At the HSE level, YNiSn [P31m, no. 157] shows a density of states within about 0.4 eV of the Fermi energy of 0.310 states/eV per atom.
At the BLYP level, a (1 0 0)-oriented surface of Ta₄Mo [I4/m, no. 87] (18.2 Å thick film) shows a calculated band gap of 0.00 eV.
According to GGA-PBEsol, Rb₂AgBr₃Cl [Amm2, no. 38] has a ΔH_f of -1.27 eV/atom.
According to r2SCAN+SOC, a neutral In-on-Y antisite defect (next to 2 In and 4 Se) in Y₅InSe₄ [I4/m, no. 87] (30-atom simulation cell, with respect to the elemental phases) (remark: doubtful: it includes the strain energy of another functional's geometry) has a formation enthalpy of 2.50 eV.